compound & case & method & remark & result \\
\hline
amorphous Si3N4 with 4.3 NH2 and 4.3 NH per nm² & O atom (in CH3O3S; bonded to S, and to Si of the surface) of reacted MeSO3H (split into CH3O3S (on Si) and H (on N)), coverage 0.86 per nm² & PBEsol ΔSCF on r²SCAN+rVV10 geometries & not checked against measurements; one small patch, and a learned potential made the glass; the surface is metastable, as it has a lower form; other products may be lower & O 1s binding energy shift relative to O bonded to S in gas-phase methanesulfonic acid -1.12 eV \\
Ge(001) with an overlayer of Al2O3 & O atom (bonded to 2 Ge at 1.78 to 1.80 Å with an angle of 136°; 0.2 Å into the amorphous Al2O3 from the interface) in a stack & HSE06 ΔSCF & atoms' shifts narrowly missed their lab check; one small model of the interface & E_B − ⟨E_B⟩ for O 1s (average taken inside the amorphous Al2O3) -0.81 eV \\